- reaction Al(CH3CH(CH2)CH3)(dmap)* → Al(dmap)* + CH3CH(CH2)CH3* on Al/Cu-terminated η2-CuAl(001) (axes b < c < a), dmap: 1-dimethylamino-2-propoxide: r²SCAN+rVV10//rev-vdW-DF2 (remark: this method puts whole depositions too far uphill) reaction energy (each species adsorbed separately) -0.09 eV
- amorphous phase of LaAlO3, reaction Al-O + HF → Al-F + H-O of one molecule with one Al-O bond, mean over 2 typical bonds: rev-vdW-DF2 on r²SCAN+rVV10 geometries (remark: the same calculation in r2SCAN+rVV10 missed its lab check on reaction energies; a learned potential made the glass; the search is unsure in glasses with a metal; many such bonds gave no path; at some sites the attacked bond doesn't fully break; at some sites it includes a lasting rearrangement of the glass) reaction energy (from the free gas and the empty glass, negative if favourable) -0.35 eV
- Si(100)-(2×1) passivated with one Cl per dimer atom (two per dimer), etch step (*Si)SiCl3 + *Si-Cl → *Si-*Si + SiCl4(g), where the two that stay were already bonded before the step (SiCl4 leaving, with a neighbour's Cl; once the site has reacted with 2 Cl2; Ge in place of one of the site's Si neighbours), 1.18 nm² cell: RPBE//r²SCAN+rVV10 (remark: not checked against measurements; includes the strain of a crowded layer; other bonds change too) reaction energy (to the adsorbed products, before desorption) -2.78 eV
- reaction Al(dmap)* → Al* + dmap* on Al-terminated NiAl(100), dmap: 1-dimethylamino-2-propoxide: optB88-vdW//rev-vdW-DF2 (remark: this method puts whole depositions too far uphill) reaction energy (each species adsorbed separately) -0.35 eV
- H-covered Ge(111) with one adatom bound to each topmost Ge, etch step (*Ge)GeF3 → *GeF + GeF2(g) (GeF2 leaving), 1.25 nm² cell: HSE06-D3(BJ)//r²SCAN+rVV10 with a ωB97M-V cluster correction (remark: r2SCAN+rVV10 missed its lab check on desorption) reaction energy (to the separated products) 1.04 eV
- reaction Ta((CH3)3CN)(HN(CH3)2)(NH2)* → Ta((CH3)3CN)(NH2)* + HN(CH3)2* on N-terminated ε-TaN(10-11): optB88-vdW//rev-vdW-DF2 (remark: this method puts whole depositions too far uphill) reaction energy (each species adsorbed separately) -0.45 eV
- step Al(C2H5)3* + CuCl* → Al(C2H5)3Cl* + Cu* on θ-CuAl2(101) terminated by Al/Cu: RPBE//rev-vdW-DF2 (remark: this method puts whole depositions too far uphill) reaction energy (each species adsorbed separately) -0.05 eV
- amorphous phase of La2Si2O7, reaction La-O + NH3 → La-NH2 + H-O of one molecule with one La-O bond, at one 2.68 Å bond picked as typical, with the attacked La bonded to 7 O, and the leaving O to 1 Si and 3 La at angles of 88°, 102° and 105° to the bond: r²SCAN+rVV10 (remark: this method missed its lab check on reaction energies; a learned potential made the glass; other bonds change too; the search is unsure in glasses with a metal; includes a lasting rearrangement of the glass) reaction energy (from the free gas and the empty glass, negative if favourable) 1.27 eV
- dissociation step *SiCl3N(CH3)2 → *N(CH3)2 + *SiCl3 on the (110) facet of CoSi2 terminated by both Co and Si: optB88-vdW//rev-vdW-DF2 (remark: not checked against measurements) reaction energy (each species adsorbed separately) -0.86 eV
- Rh(111) surface, no adsorbates or surface termination groups, reaction Cl* + SiMe3* → SiMe3Cl (ligand's removal by a reducing agent's fragment; following SiMe3Cl → SiMe3* + Cl*; the grafted Si is bonded to one Rh of the surface), 0.99 nm² cell: rev-vdW-DF2//r²SCAN+rVV10 (remark: not checked against measurements; its electronic state is in doubt; r2SCAN+rVV10's magnetism here may be an artefact) reaction energy (to the separated products) 1.51 eV, reaction energy (to the adsorbed products, before desorption) 0.84 eV, desorption energy of the gaseous product 0.67 eV
- loss of one F atom from adsorbed Zn(C2H5)F to the Pt(111) surface, leaving Zn(C2H5)* and F*: r²SCAN+rVV10//rev-vdW-DF2 (remark: this method puts whole depositions too far uphill) reaction energy (each species adsorbed separately) 0.36 eV
- OH* → H* + O* elementary step on the (110) facet of ZrAl3 in the D0₂₃ structure (Al termination): r²SCAN+rVV10//rev-vdW-DF2 (remark: not checked against measurements) reaction energy (each species adsorbed separately) -0.44 eV
- surface dissociation step AlH(CH3)2Cl* + * → AlH(CH3)2* + Cl* on Al/Ru-terminated RuAl(110): optB88-vdW//rev-vdW-DF2 (remark: this method puts whole depositions too far uphill) reaction energy (each species adsorbed separately) -0.49 eV
- HCHO* dissociation to HCO* and H* on the PhEt-covered Ru(0001) surface (1.3 PhEt/nm²), 1.59 nm² cell, PhEt: ethylbenzene: rev-vdW-DF2 (remark: not checked against measurements; an adsorbed state may be short-lived) reaction energy (each species adsorbed separately) -0.44 eV
- the reaction Mo((CH3)3CN)2(N(CH3)2)2* → Mo(CH3C(CH2)(CH3)N)((CH3)3CN)(N(CH3)2)2* + H* on Mo/Si-terminated tetragonal MoSi2(110): optB88-vdW//rev-vdW-DF2 (remark: this method puts whole depositions too far uphill) reaction energy (each species adsorbed separately) 0.06 eV
- hydrogenated amorphous silicon (a-Si:H) containing 10% hydrogen (H12Si108 supercell), reaction Si-Si + HBr → Si-Br + H-Si of one molecule with one Si-Si bond, at one 2.35 Å bond picked as typical, with the attacked Si bonded to 4 Si, and the leaving Si to 4 Si at angles of 98°, 100° and 102° to the bond: r²SCAN on r²SCAN+rVV10 geometries (remark: the same calculation in r2SCAN+rVV10 missed its lab check on reaction energies; a learned potential made the glass; some cells of the glass have a lower form; the molecule splits at another bond first) reaction energy (from the free gas and the empty glass, negative if favourable) 2.26 eV